PBEsol gives Sr4S3 [R-3m] (remark: without LO-TO splitting) a top zone-centre optical mode of 246 cm-1.
PBEsol gives CaCu3 [R-3m] (remark: without LO-TO splitting) a top zone-centre optical mode of 248 cm-1.
PET-OMat-S (machine-learned potential) predicts that YMnPdSi2 [I-4m2] (remark: without LO-TO splitting) has a top zone-centre optical mode of 371 cm-1.
PET-OMat-S+D3(BJ) (machine-learned potential) gives WMo4Se10 [Cm] (remark: without LO-TO splitting) a top zone-centre optical mode of 341 cm-1.
PBEsol gives SrAg3Ga2 [C2/m] (remark: without LO-TO splitting) a top zone-centre optical mode of 232 cm-1.
rVV10 predicts that Zr2PS2 [R-3m] (remark: without LO-TO splitting) has a top zone-centre optical mode of 370 cm-1.
PBEsol predicts that ZrRhAs [F-43m] (remark: without LO-TO splitting) has a top zone-centre optical mode of 229 cm-1.
PET-OMat-S (machine-learned potential) gives CoCuSn2 [P-3m1] (remark: without LO-TO splitting) a top zone-centre optical mode of 229 cm-1.
PBEsol gives Pd7CuP2 [I4/mmm] (remark: without LO-TO splitting) a top zone-centre optical mode of 350 cm-1.
PET-OMat-S+D3(BJ) (machine-learned potential) predicts that Mg2VI6 [P-31m] (remark: without LO-TO splitting) has a top zone-centre optical mode of 250 cm-1.
PBEsol gives Ta3Mo4Cr [P4/mmm] (remark: without LO-TO splitting) a top zone-centre optical mode of 304 cm-1.
PBEsol predicts that ScRu2Bi [Fm-3m] (remark: without LO-TO splitting) has a top zone-centre optical mode of 237 cm-1.